Simulation summary

Ni substituting for Pt in PtZn7 in Fm-3m (1 in 4) was studied in PET-OMat-S (machine-learned potential), where its substitution energy equals 0.73 eV.